DFT results

CsLaIn2Br6 [R3], neutral bromine vacancy defect (2-fold site), calculated in a cell of 30 atoms by GGA-PBEsol => largest displacement of a host atom 1.526 angstrom
Ta6Ru7 [R-3m] by HISS => D(E) averaged from about 0.4 eV below to about 0.4 eV above EF 0.894 states/eV per atom
Y6ZnTe3S2 [C2/m] by optB88-vdW => D(E) averaged from about 0.4 eV below to about 0.4 eV above EF 0.445 states/eV per atom
Zr3GeO8 [I-42m], germanium-site beryllium, sublattice concentration 1/4 by HSE06 (remark: doubtful: the cell isn't fully relaxed) => calculated width of the largest electronic gap close to EF 2.940 eV, calculated E_LUMO − E_HOMO 0.751 eV, net spin magnetisation per cell 0.000 μ_B, largest single-site spin moment (m_max) 0.414 μ_B
ordered Hg0.75Zn0.25Te(11-20) slab [R3m], d_slab = 4.5 Å by HSE06 => CBM depth below vacuum 3.38 eV
disilicon carbide [I-4m2] by GGA-PBEsol => D(E) averaged from about 0.2 eV below to about 0.2 eV above EF 0.219 states/eV per atom
InCdGaF6 [P312], neutral fluorine vacancy defect, calculated in a cell of 27 atoms by r²SCAN => average outward displacement of the defect's nearest neighbors 0.130 angstrom, largest displacement of a host atom 0.430 angstrom
BaAuGa [P213], neutral barium vacancy defect, 24-atom simulation cell, with respect to the elemental phases by GGA-PBEsol => E_form 2.76 eV